DFT results

- C₁₂H₁₀Br₂CdN₄S₄ (P2₁2₁2): r2SCAN+rVV10 m*_DOS (electrons) 3.4 m_0, 300 K effective density of conduction-band states NC 1.6e+20 per cm³, E_CB2 − E_CB1 0.00 eV, effective mass of holes 5.4 m_0, density of states effective mass of holes 7.8 m_0, 300 K effective density of valence-band states NV 5.5e+20 per cm³